Calculated properties

crystal, symmetry, system, functional, electron affinity [eV]
Ag2GeTe3, Cmc21, "(110) slab, d_slab = 13.2 Å", HSE06, 4.29